Computed values

## pristine (001) facet of m-HfO2, surface Hf atom (bonded to 6 O; 0.8 Å below the adsorbate-free surface's top heavy atom) beside intact adsorbed HCOOH, adsorption density 0.95 nm⁻²
PBEsol ΔSCF on r2SCAN+rVV10 geometries results
remark: its lab check passed, but had no case like this; the surface is metastable, as it has a lower form; at best metastable, as a reacted form is lower; a bond of the surface opens; less sure for a transition metal in a compound
ΔBE(Hf 4f7/2) vs. the substrate peak: 0.19 eV

## amorphous Ta2O5 with 4.7 OH per nm², Hf atom (in C8H26HfN4; bonded to 4 N, and to 2 O of the surface) of reacted Hf(NMe2)4 (turned into C8H26HfN4 (with H2 from the slab, on O)), coverage 0.79 per nm²
PBEsol ΔSCF on r2SCAN+rVV10 geometries results
remark: not checked against measurements; one small patch, and a learned potential made the glass; the surface is metastable, as it has a lower form; other products may be lower; less sure for a transition metal in a compound
Hf 4f7/2 core-level shift referenced to Hf bound to 4 N in gaseous TDMAH: 0.68 eV

## bare (10-10) facet of hexagonal wurtzite ZnO, Hf atom (bonded to 4 Cl, and to 2 O of the surface) of intact adsorbed HfCl4, adsorption density 0.75 nm⁻²
PBEsol ΔSCF on r2SCAN+rVV10 geometries results
remark: not checked against measurements; less sure, as electrons probably drifted into a level that the hole pulls down; less sure for a transition metal in a compound
ΔBE(Hf 4f7/2) vs. gas-phase HfCl4 (reference Hf bonded to 4 Cl): -1.65 eV